DFT results

Crystal & Symmetry & Theory & Result \\
\hline
BaSc$_2$P$_4$O$_{14}$ & P-1, No. 2 & DFT-r2SCAN & elastic constant (C24) 4.1 GPa; elastic constant (C25) 4.1 GPa; elastic constant (C26) -15.8 GPa; elastic constant (C34) -1.1 GPa; elastic constant (C35) 3.7 GPa; elastic constant (C36) -3.0 GPa \\
Ca$_8$Sr$_3$Ba & Cm, No. 8 & DFT-r2SCAN & elastic constant (C46) 2.4 GPa \\